{"compound": "hydroxylated α-quartz SiO₂(0001) with 9.7 geminal silanols per nm²", "system": "etch step (*O)2Si(OH)2 + HF(g) + HF(g) → (*O)SiF(OH)2 + *OH + HF(g) (HF breaking the Si-O back bond, with a second HF as the proton's relay), 1.44 nm² slab cell", "method": "RPBE//r2SCAN+rVV10", "remark": "not checked against measurements; a better way to the gas may need less", "desorption energy of the gaseous product [eV]": 0.01}